DFT results

r2SCAN+SOC run on AgAs2 (space group P21/c), electrons (remark: The undoped crystal's own electrons and holes change the coefficient by 10 μV/K or more up to 10¹⁸ per cm³ at 600 K and up to 10¹⁹ at 900 K, and the second set's often at heavier doping and lower temperature too. Those values hang on the gap, and on giving electrons and holes the same relaxation time. r2SCAN usually makes a gap too narrow. HSE06 gives these bands a gap of 0.95 eV) finished: peak relaxation-time-normalized power factor at 300 K = 20 ×10¹⁰ W/(m K² s), peak relaxation-time-normalized power factor at 600 K = 52 ×10¹⁰ W/(m K² s), peak relaxation-time-normalized power factor at 900 K = 79 ×10¹⁰ W/(m K² s)
r2SCAN+SOC run on Na₂PdF₄ (space group P2₁/c), hole-type charge carriers finished: peak relaxation-time-normalized power factor at 300 K = 22 ×10¹⁰ W/(m K² s), peak relaxation-time-normalized power factor at 600 K = 31 ×10¹⁰ W/(m K² s), peak relaxation-time-normalized power factor at 900 K = 35 ×10¹⁰ W/(m K² s)